DFT results

1. Ge$_3$N$_8$Si$_2$Sn (Pm), applied [001]–[010] shear of +3%: GGA-PBE mean electron mass 0.30 m_e
2. NbRu$_6$Ta (P4/mmm), uniaxial strain ε = -1.5% along [100]: r²SCAN density of states within about 0.2 eV of the Fermi level 1.101 states/eV per atom, uniaxial stress, positive in tension -3.150 GPa